Simulation summary

Calculations on YScRu2 (space group Fm-3m, cubic) with r2SCAN yield a reflectivity (450 nm) of 37 %, a reflectivity (550 nm) of 45 %, a reflectivity (633 nm) of 38 % and a reflectivity (650 nm) of 37 %. With r2SCAN+rVV10, we obtain for Ba2La4As3O2 (space group I4/mmm, tetragonal) a reflectivity (450 nm) of 34 %, a reflectivity (550 nm) of 25 %, a reflectivity (633 nm) of 21 % and a reflectivity (650 nm) of 20 %. Calculations on PdPtAu6 (space group P4/mmm) with r2SCAN yield a reflectivity (450 nm) of 54 %, a reflectivity (550 nm) of 52 %, a reflectivity (633 nm) of 60 % and a reflectivity (650 nm) of 62 %. Calculations on Sr2Ni2Cu (space group Immm, orthorhombic) with r2SCAN yield a reflectivity (450 nm) of 49 %, a reflectivity (550 nm) of 49 %, a reflectivity (633 nm) of 51 % and a reflectivity (650 nm) of 51 %. Calculations on Hf2Ni2Cu (space group P4/mbm) with r2SCAN yield a reflectivity (450 nm) of 47 %, a reflectivity (550 nm) of 54 %, a reflectivity (633 nm) of 56 % and a reflectivity (650 nm) of 56 %. With r2SCAN, we obtain for Ca2Au3Ga4Bi (space group P-4m2, tetragonal) a reflectivity (450 nm) of 56 %, a reflectivity (550 nm) of 58 %, a reflectivity (633 nm) of 62 % and a reflectivity (650 nm) of 62 %. With r2SCAN, we obtain for Sc3SnSe2 (space group Immm, orthorhombic) a reflectivity (450 nm) of 39 %, a reflectivity (550 nm) of 41 %, a reflectivity (633 nm) of 42 % and a reflectivity (650 nm) of 42 %. Calculations on PrRuGe (space group P4/nmm, tetragonal) with r2SCAN yield a reflectivity (450 nm) of 45 %, a reflectivity (550 nm) of 50 %, a reflectivity (633 nm) of 45 % and a reflectivity (650 nm) of 44 %. Calculations on Hf4Ir3Zn (space group I4/mmm, tetragonal) with r2SCAN yield a reflectivity (450 nm) of 41 %, a reflectivity (550 nm) of 44 %, a reflectivity (633 nm) of 54 % and a reflectivity (650 nm) of 55 %. Calculations on Sr2Mg3Pd4 (space group Cmce, orthorhombic) with r2SCAN yield a reflectivity (450 nm) of 49 %, a reflectivity (550 nm) of 57 %, a reflectivity (633 nm) of 62 % and a reflectivity (650 nm) of 63 %. With r2SCAN, we obtain for Ti3Mn2Ru (space group P4/mmm, tetragonal) a reflectivity (450 nm) of 50 %, a reflectivity (550 nm) of 51 %, a reflectivity (633 nm) of 50 % and a reflectivity (650 nm) of 50 %. With r2SCAN, we obtain for Ca2Pd3Sn4 (space group Cmce, orthorhombic) a reflectivity (450 nm) of 50 %, a reflectivity (550 nm) of 61 %, a reflectivity (633 nm) of 63 % and a reflectivity (650 nm) of 64 %. With r2SCAN, we obtain for La2ScPt3Ga4 (space group P-4m2, tetragonal) a reflectivity (450 nm) of 47 %, a reflectivity (550 nm) of 51 %, a reflectivity (633 nm) of 59 % and a reflectivity (650 nm) of 58 %. Calculations on Ca2InN (space group R-3m, rhombohedral) with r2SCAN yield a reflectivity (450 nm) of 44 %, a reflectivity (550 nm) of 55 %, a reflectivity (633 nm) of 61 % and a reflectivity (650 nm) of 61 %. Calculations on Sr5InGa5 (space group P-6m2, hexagonal) with r2SCAN yield a reflectivity (450 nm) of 51 %, a reflectivity (550 nm) of 56 %, a reflectivity (633 nm) of 53 % and a reflectivity (650 nm) of 54 %. With r2SCAN, we obtain for HfZr2Al (space group P4/mmm, tetragonal) a reflectivity (450 nm) of 45 %, a reflectivity (550 nm) of 56 %, a reflectivity (633 nm) of 60 % and a reflectivity (650 nm) of 59 %. With r2SCAN, we obtain for Y2PdZn2 (space group C2/m, monoclinic) a reflectivity (450 nm) of 48 %, a reflectivity (550 nm) of 60 %, a reflectivity (633 nm) of 66 % and a reflectivity (650 nm) of 67 %. Calculations on Sc4CSb2 (space group I4/mmm, tetragonal) with r2SCAN yield a reflectivity (450 nm) of 38 %, a reflectivity (550 nm) of 34 %, a reflectivity (633 nm) of 33 % and a reflectivity (650 nm) of 33 %. With r2SCAN, we obtain for MnCoRh4Ga2 (space group P4/mmm) a reflectivity (450 nm) of 53 %, a reflectivity (550 nm) of 54 %, a reflectivity (633 nm) of 55 % and a reflectivity (650 nm) of 55 %. Calculations on RuRhPt (space group I4mm, tetragonal) with r2SCAN yield a reflectivity (450 nm) of 75 %, a reflectivity (550 nm) of 77 %, a reflectivity (633 nm) of 79 % and a reflectivity (650 nm) of 79 %. With r2SCAN, we obtain for La3Ga (space group Pm-3m, cubic) a reflectivity (450 nm) of 68 %, a reflectivity (550 nm) of 71 %, a reflectivity (633 nm) of 69 % and a reflectivity (650 nm) of 68 %. With r2SCAN, we obtain for SrMgSi2 (space group Pnma, orthorhombic) a reflectivity (450 nm) of 45 %, a reflectivity (550 nm) of 41 %, a reflectivity (633 nm) of 41 % and a reflectivity (650 nm) of 41 %. Calculations on Ca2InSi (space group Amm2, orthorhombic) with r2SCAN yield a reflectivity (450 nm) of 44 %, a reflectivity (550 nm) of 44 %, a reflectivity (633 nm) of 51 % and a reflectivity (650 nm) of 50 %. With r2SCAN, we obtain for ScPd3Au4 (space group Immm) a reflectivity (450 nm) of 59 %, a reflectivity (550 nm) of 58 %, a reflectivity (633 nm) of 53 % and a reflectivity (650 nm) of 53 %. Calculations on RhAl8 (space group I4/mmm, tetragonal) with r2SCAN yield a reflectivity (450 nm) of 73 %, a reflectivity (550 nm) of 73 %, a reflectivity (633 nm) of 76 % and a reflectivity (650 nm) of 76 %. Calculations on Ti4Fe3Co2 (space group P-3m1, trigonal) with r2SCAN yield a reflectivity (450 nm) of 52 %, a reflectivity (550 nm) of 51 %, a reflectivity (633 nm) of 51 % and a reflectivity (650 nm) of 52 %. With r2SCAN, we obtain for YNi2RuB (space group P4/mmm, tetragonal) a reflectivity (450 nm) of 52 %, a reflectivity (550 nm) of 56 %, a reflectivity (633 nm) of 57 % and a reflectivity (650 nm) of 56 %. Calculations on Ca2Rh2Zn (space group Immm, orthorhombic) with r2SCAN yield a reflectivity (450 nm) of 44 %, a reflectivity (550 nm) of 49 %, a reflectivity (633 nm) of 50 % and a reflectivity (650 nm) of 50 %. Calculations on Zr2IrGe (space group P21/m, monoclinic) with r2SCAN yield a reflectivity (450 nm) of 45 %, a reflectivity (550 nm) of 48 %, a reflectivity (633 nm) of 51 % and a reflectivity (650 nm) of 52 %. Calculations on La2SnSe (space group Cmcm) with r2SCAN+rVV10 yield a reflectivity (450 nm) of 37 %, a reflectivity (550 nm) of 35 %, a reflectivity (633 nm) of 39 % and a reflectivity (650 nm) of 39 %. Calculations on TaPt5Cu2 (space group I4/mmm, tetragonal) with r2SCAN yield a reflectivity (450 nm) of 61 %, a reflectivity (550 nm) of 58 %, a reflectivity (633 nm) of 59 % and a reflectivity (650 nm) of 59 %. With r2SCAN, we obtain for LaYIr4 (space group F-43m, cubic) a reflectivity (450 nm) of 59 %, a reflectivity (550 nm) of 62 %, a reflectivity (633 nm) of 70 % and a reflectivity (650 nm) of 70 %.